DFT-r2SCAN run on C in Fd-3m, Sn on C's site next to interstitial H, charge +1, nearly C3v symmetry, local vibrational mode: the highest of 2, mainly a stretch of C-H finished: isotope shift of the harmonic wavenumber (D in place of the defect's H) = -886.5 cm-1, harmonic H/D wavenumber ratio (D in place of the defect's H) = 1.364, isotope shift of the harmonic wavenumber (¹³C in place of ¹²C at a C 1.03 Å from the defect's H) = -8.5 cm-1
PBE0-D3(BJ)//ωB97X-D3(BJ) run on the gas-phase abstraction RuF5 + CH3 → RuF4 + CH3F (remark: the same calculation in ωB97M-V missed its lab check on activation energies) finished: activation enthalpy at 298 K (from separated reactants, quintet path) = -21.0 kJ/mol
DFT-r2SCAN run on initially bare amorphous InGaZnO4, then modified (added HBr: 0.9 per nm²), recoil ejection of Br from the surface, kick along the outward normal to the Br atom, which has 2 Br-Zn bonds to the surface and is outermost, 1.16 nm² cell at 0 K (remark: a learned potential made the glass) finished: mean length of its Br-Zn bonds to the surface (before the kick) = 2.49 Å, Bader charge of the kicked Br (before the kick) = -0.55 e, mean Bader charge of the Zn bonded to it (before the kick) = 1.24 e
RPBE run on Mn-for-Si substitution at the (211) twin boundary in C11b MoSi2, one solute per 0.85 nm² of boundary area (remark: not checked against measurements) finished: Rice-Wang change in the work of separation per solute atom (negative if embrittling) (solute at its most stable site on either fracture surface) = 0.41 eV
LDA on r2SCAN+rVV10 geometries run on short-circuited TiN(111)/Hf0.5Zr0.5O2(001)/TiN(111) capacitor with a polar Pca2_1 film and N-terminated electrodes, 8 cation planes thick, ordered alloy, rock-salt TiN strained to fit the film, abrupt single-domain model, polarization counted from cubic fluorite, with 1 O added for each outermost cation at its top interface, polarized toward the top interface (remark: not checked against measurements; an electrode reconstructed; an electrode reconstructed in the reference capacitor; includes any change in the interface's reconstruction) finished: energy change from the stoichiometric interface (relative to O2 at 0 K, uncorrected) = -2.51 eV per O added
DD-r2SCAN run on monoclinic HfO2 in P21/c, vacancy of O next to interstitial H, on the O site with 3 Hf neighbours at a mean 2.08 Å, net spin 1 μB at charge +2 and 0 μB at charge +1, in a metastable form at charge +1 (remark: one charge is never the lowest (negative U); the pair isn't bound at some charges) finished: mass-weighted displacement ΔQ between the charge states (+2/+1) = 3.33 amu^½ Å, largest displacement of an atom between the charge states (+2/+1) = 0.16 Å
PBEsol on rescaled r2SCAN geometries run on aluminum (Al) in Fm-3m, #225, interstitial H paired with Si substituting for Al, 108-site supercell, pair separation 3.26 Å, 2 common host neighbors, H coordinated by 4 Al (remark: not checked against measurements) finished: binding energy (positive if they attract) = -0.011 eV
DFT-r2SCAN run on polar o-HfO2 with 6.25% of the cations replaced by Er and 1.56% of the O sites left vacant as compensation, polar-phase (001) in-plane lattice, ε_∥ = -2%, this phase in its lowest-energy epitaxial orientation, single quasirandom Hf30Er2O63 supercell (remark: not checked against measurements) finished: shortest edge of the pseudocubic cell = 4.943 Å, middle edge of the pseudocubic cell = 5.155 Å, longest edge of the pseudocubic cell = 5.281 Å